monoclinic AsNaO5Si [C2/c] by r2SCAN meta-GGA → V/N 10.2 A^3/atom
FeNb2O6 [P42/mnm] by r²SCAN+U → formation enthalpy -2.69 eV atom⁻¹